Calculated properties

- the reaction SiCl(CH3)2* → Si(CH3)2* + Cl* on Cu(111): harmonic transition-state theory on RPBE//rev-vdW-DF2 log10(k1/s⁻¹), forward step, T = 200 °C 9.2, log10(k1/s⁻¹), forward step, T = 300 °C 10.0, log10(k1/s⁻¹), forward step, T = 400 °C 10.5, log10 of the reverse rate constant in s⁻¹ at 300 °C, per site at unit coverages 11.3
- Cl scission step SiCl₂OC(CH₃)(CHC(CH₃)(O))* → SiClOC(CH₃)(CHC(CH₃)(O))* + Cl* on the Si termination of NiSi₂(111): harmonic transition-state theory on rev-vdW-DF2 (remark: this method missed its lab check on barriers) log10(k1/s⁻¹), forward step, T = 200 °C 5.7, log10(k1/s⁻¹), forward step, T = 300 °C 6.9, log10(k1/s⁻¹), forward step, T = 400 °C 7.7, log10 of the reverse rate constant in s⁻¹ at 300 °C, per site at unit coverages 5.9
- AlH₃Cl* + TiCl₃* → TiHCl₃* + AlH₂Cl* step on the (110) surface of Al₃Ti with Al termination: harmonic transition-state theory on rev-vdW-DF2 (remark: this method missed its lab check on barriers; the saddle is only one stage's, and another may be higher; DFT didn't follow the whole path) log10 of the forward rate constant in s⁻¹ at 200 °C, per site at unit coverages 6.9, log10 of the forward rate constant in s⁻¹ at 300 °C, per site at unit coverages 7.9, log10 of the forward rate constant in s⁻¹ at 400 °C, per site at unit coverages 8.6, log10 of the reverse rate constant in s⁻¹ at 300 °C, per site at unit coverages 4.5
- dissociation of adsorbed SiCl₂I into adsorbed SiCl₂ and I on the Co/Si-terminated CoSi(100) surface: harmonic transition-state theory on optB88-vdW//rev-vdW-DF2 (remark: the same calculation in rev-vdW-DF2 missed its lab check on barriers) log10(k1/s⁻¹), forward step, T = 200 °C 11.2, log10(k1/s⁻¹), forward step, T = 300 °C 11.6, log10(k1/s⁻¹), forward step, T = 400 °C 11.8, log10 of the reverse rate constant in s⁻¹ at 300 °C, per site at unit coverages 13.1
- formation of TaF₄* and an adsorbed nitrogen atom from TaNF₄* on nitrogen-terminated ε-TaN(101̄1): harmonic transition-state theory on rev-vdW-DF2 (remark: this method missed its lab check on barriers; the saddle has no imaginary mode on a rigid slab; the barrier may be too low, as DFT didn't follow the whole path) log10(k1/s⁻¹), forward step, T = 200 °C -1.5, log10(k1/s⁻¹), forward step, T = 300 °C 1.0, log10(k1/s⁻¹), forward step, T = 400 °C 2.8, log10 of the reverse rate constant in s⁻¹ at 300 °C, per site at unit coverages 4.9
- reaction CCCC* → 2 C2* on Ni-terminated δ-Ni2Si(100) (axes b < a < c): harmonic transition-state theory on rev-vdW-DF2 (remark: this method missed its lab check on barriers) log10(k1/s⁻¹), forward step, T = 200 °C 2.1, log10(k1/s⁻¹), forward step, T = 300 °C 3.8, log10(k1/s⁻¹), forward step, T = 400 °C 5.1, log10 of the reverse rate constant in s⁻¹ at 300 °C, per site at unit coverages 1.9
- MoCl₅* → MoCl₄* + Cl* on Mo(110) precovered with 23.2 B/nm², supercell area of 1.12 nm²: harmonic transition-state theory on RPBE//rev-vdW-DF2 (remark: the saddle is mainly another motion than the bond's breaking; further bonds break past the saddle) log10(k1/s⁻¹), forward step, T = 200 °C 6.9, log10(k1/s⁻¹), forward step, T = 300 °C 7.8, log10(k1/s⁻¹), forward step, T = 400 °C 8.4, log10 of the reaction probability per gas-surface collision at 300 °C -7.1
- reaction cyclo[C(CCH2)CCHCHCH]* → cyclo[CCCHCHCH]* + CH2C* on Ru/Si-terminated CsCl-type RuSi(110): harmonic transition-state theory on rev-vdW-DF2 (remark: this method missed its lab check on barriers) log10(k1/s⁻¹), forward step, T = 200 °C -3.7, log10(k1/s⁻¹), forward step, T = 300 °C -0.7, log10(k1/s⁻¹), forward step, T = 400 °C 1.4, log10 of the reverse rate constant in s⁻¹ at 300 °C, per site at unit coverages 6.9